Computed values

Crystal; System; Theory; Remark; Core-level O 1s binding energy (from the vacuum level of the adsorbate-free surface, calibrated to one measured line) [eV]; Core-level O 1s binding-energy shift (relative to the substrate's own line) [eV]; Initial-state part of the O 1s shift (relative to the substrate's own line) [eV]; Final-state (screening) part of the O 1s shift (relative to the substrate's own line) [eV]
amorphous SiO2 with a surface Si-CH3 density of 4.1 nm⁻²; "surface O atom (bonded to 2 Si, and to Hf of the adsorbate; 1.4 Å below the adsorbate-free surface's top heavy atom; one of 2 alike) beside intact adsorbed HfF4, at a coverage of 0.69/nm²"; r2SCAN ΔSCF on r2SCAN+rVV10 geometries; "its lab check passed, but had no case like this; one small patch, and a learned potential made the glass"; 537.62; 0.29; 0.30; -0.01